Simulation summary

Task: estimate the r²SCAN result for ScHf3Co2 in No. 26.
Answer: resistivity times mean free path along worst axis 30.3 ×10⁻¹⁶ Ω m²

Task: estimate the r²SCAN result for VAu3 in No. 123.
Answer: resistivity times mean free path along worst axis 19.9 ×10⁻¹⁶ Ω m²

Task: estimate the r²SCAN result for Ni3Rh2B2 in No. 12.
Answer: resistivity times mean free path along worst axis 9.96 ×10⁻¹⁶ Ω m²

Q: What does r²SCAN give for Zn7Ga12Al in R-3?
A: The resistivity times mean free path along worst axis is 12.7 ×10⁻¹⁶ Ω m².

Q: What does r²SCAN give for YRuIn in No. 189?
A: The resistivity times mean free path along worst axis is 18.7 ×10⁻¹⁶ Ω m².

Task: estimate the r²SCAN result for NaYCu2P2 in No. 164.
Answer: resistivity times mean free path along worst axis 97.4 ×10⁻¹⁶ Ω m²

Task: estimate the r²SCAN result for Pd5Pt6Ag in No. 71.
Answer: resistivity times mean free path along worst axis 7.94 ×10⁻¹⁶ Ω m² and spin polarisation of current 8 %

Q: What does r²SCAN give for Mg4Pt2Ag3 in No. 12?
A: The resistivity times mean free path along worst axis is 11.9 ×10⁻¹⁶ Ω m².

Q: What does r²SCAN give for BaY4Ag5 in No. 123?
A: The resistivity times mean free path along worst axis is 28.8 ×10⁻¹⁶ Ω m².

Task: estimate the r²SCAN result for Ti2Nb3Mo2 in No. 12.
Answer: resistivity times mean free path along worst axis 14.1 ×10⁻¹⁶ Ω m²

Q: What does r²SCAN give for Cu2PdSe4 in No. 74?
A: The resistivity times mean free path along worst axis is 26.0 ×10⁻¹⁶ Ω m².

Task: estimate the r²SCAN result for Fe6RhPd in Cmmm.
Answer: resistivity times mean free path along worst axis 13.9 ×10⁻¹⁶ Ω m² and spin polarisation of current 80 %

Task: estimate the r²SCAN+rVV10 result for CaInSe2 in P4/mmm.
Answer: resistivity times mean free path along worst axis 25.4 ×10⁻¹⁶ Ω m²

Q: What does r²SCAN give for UCrP in No. 11?
A: The resistivity times mean free path along worst axis is 58.8 ×10⁻¹⁶ Ω m².

Q: What does r²SCAN+rVV10 give for Ba3Pt2Bi4 in No. 12?
A: The resistivity times mean free path along worst axis is 159 ×10⁻¹⁶ Ω m².

Task: estimate the r²SCAN result for Pd4AgB in No. 71.
Answer: resistivity times mean free path along worst axis 17.5 ×10⁻¹⁶ Ω m²